MnMgSe2 [P4/mmm], at a pressure of 5 GPa by r2SCAN (remark: not the ground state) => average DOS within approximately ±0.4 eV of the Fermi level 0.059 states/eV per atom, spin polarization P close to the Fermi level 12.75 %, largest single-site spin moment (m_max) 4.570 μ_B, mL (most magnetic element) 0.005 μ_B
Ni2P [I4/mcm] by SCAN+rVV10 => average DOS within approximately ±0.4 eV of the Fermi level 0.553 states/eV per atom